| Formula | Symmetry | System | Theory | Result |
|---|---|---|---|---|
| MoTe₂ | - | 2D slab, strained -1.5% along both in-plane axes | MACE-MPA-0 (machine-learned potential) | energy relative to the unstrained cell 4.889 meV/atom; mean in-plane stress, positive in tension -1.474 N/m |
| RuPt₃Ni₄Si₈ | Pm, monoclinic | - | DFT-PBEsol | mean distance from the Ru site to its 10 nearest neighbours 2.586 Å |
| TiTaSiGe | Cm | +1.8% shear strain between [001] and [010] | revPBE | calculated band gap 0.00 eV |
| Sn4As | I4/mmm | - | AM05 | density of states within about 0.2 eV of the Fermi level 0.544 states/eV per atom |
| WMo3 | P2/m | +3% uniaxial strain along [100] | rVV10 | density of states within about 0.2 eV of the Fermi level 0.590 states/eV per atom; mean Fermi velocity 6.702 10⁵ m/s; energy relative to the unstrained cell 11.90 meV/atom; uniaxial stress, positive in tension 7.934 GPa |
| InB₂AlN₄ | P4̄m2, tetragonal | - | DFT-PBE | electron effective mass 0.37 m_e |
| W₂CrO₉ | P4/mmm, tetragonal | - | DFT-PBEsol | formation energy -1.86 eV/atom |
| InGaAlN₃ | P3m1, trigonal | biaxial ε_∥ = +1.5%, (0001) plane | DFT-PBEsol | energy relative to the unstrained cell 5.591 meV/atom; mean in-plane stress, positive in tension 4.843 GPa |